{"compound": "C4H10N4Si", "space_group": "P21", "method": "r2SCAN+rVV10", "incompressibility [GPa]": 9}
{"compound": "Ta4Ti4W3", "space_group": "C2/m", "method": "r2SCAN", "incompressibility [GPa]": 186}
{"compound": "Sc3TaNb2C6", "space_group": "C2/m", "method": "r2SCAN", "incompressibility [GPa]": 238}
{"compound": "CrMo2Se2Te4", "space_group": "R3m", "method": "r2SCAN+rVV10", "incompressibility [GPa]": 43}